First-principles data

TASK run on ordered In0.25Ga0.25Al0.5N (I-42m), neutral vacant aluminum site (Va_Al), 32-atom supercell finished: calculated maximum gap around the Fermi energy = 1.849 eV, calculated E_gap (HOMO-LUMO) = 0.000 eV
HSE06 run on Sc3InS6 (R3), antimony dopant on a sulfur site (Sb_S) (site 2 of 2), substituted fraction x = 1/24 finished: unit-cell parameter a = 6.535 Å, lattice parameter c = 17.60 Å, average distance from the impurity site to the 4 nearest atoms = 2.852 Å, relative change in mean atomic volume = 1.876 %